{"compound": "CaF2-type nickel disilicide", "method": "PBE", "density of states within about 0.2 eV of the Fermi level [states/eV per atom]": 0.298, "mean Fermi velocity [10⁵ m/s]": 6.909}
{"compound": "Cd3ZnS3Se", "space_group": "#160", "system": "neutral interstitial copper (Cu_{i}), 32 atoms per supercell", "method": "r2SCAN", "largest shift of a host atom [Å]": 0.127}
{"compound": "Al6P2NAs3", "space_group": "#157", "method": "MACE-MPA-0 (machine-learned potential)", "volume [Å³ per atom]": 19.7}
{"compound": "Al3PAs2 (11-20)", "space_group": "#156", "system": "d_slab = 4.0 Å", "method": "PBE+D3", "ionization potential [eV]": 5.76}
{"compound": "carbon (C)", "space_group": "#166", "system": "2D form, thickness of 2 layers", "method": "r²SCAN+rVV10", "cleavage energy [J/m²]": 0.39}
{"compound": "trigonal tellurium (0001)", "space_group": "#154", "system": "d_slab = 11.9 Å", "method": "HSE06", "electron affinity [eV]": 4.98, "measured": "Te (P3121): electron affinity = 4.6 eV"}
{"compound": "2H-aluminum monophosphide (11-20)", "system": "d_slab = 3.9 Å", "method": "HSE06", "calculated band gap [eV]": 3.00, "measured": "bulk AlP (zincblende, F-43m): band gap = 2.49 eV (0 K, indirect)"}
{"compound": "Bi3Se4", "space_group": "R-3m", "method": "PBE+D3(BJ)", "calculated band gap [eV]": 0.00}
{"compound": "titanium niobium carbide (Ti3NbC2)", "space_group": "#44", "method": "PET-MAD-S 1.6 (machine-learned potential)", "energy of formation [eV per atom]": -0.75}
{"compound": "ZrB12", "space_group": "Fm-3m", "method": "PBEsol", "density of states within about 0.4 eV of the Fermi level [states/eV per atom]": 0.100}
{"compound": "ScAlN2", "space_group": "P4/mmm", "system": "(110) surface, 8.7 Å film", "method": "LDA", "electron affinity [eV]": 2.58}
{"compound": "titanium niobium aluminum carbide (TiNb3Al2C2)", "space_group": "#156", "system": "boron on the carbon site (B_{C}) (next to 6 Nb), 1 in every 8 substituted", "method": "LDA", "density of states within about 0.4 eV of the Fermi level [states/eV per atom]": 0.352}